crystal  space group  theory  result
monoclinic UO2(H2AsO4)2·H2O  C2/c, #15  r2SCAN+rVV10  46 component of the elastic stiffness tensor in Voigt notation -1.4 GPa
Sc5Ru4Au  P4/mmm  r²SCAN  ΔHf -0.7 eV per atom
orthorhombic PbTe2  Pnnm, #58  HSE  theoretical direct band gap 0.92 eV; theoretical Eg^SOC 0.14 eV; theoretical SOC-corrected minimum direct gap 0.14 eV
CsPbAlTe3  Cmcm  r2SCAN+rVV10  5p orbital population per Cs atom (occupied states) 6.0; centre of gravity of the occupied Cs 5p states with respect to the top of the valence band -8.83 eV; 6s orbital population per Pb atom (occupied states) 2.0; centre of gravity of the occupied Pb 6s states with respect to the top of the valence band -7.23 eV; 6p orbital population per Pb atom (occupied states) 1.8; 3p orbital population per Al atom (occupied states) 1.8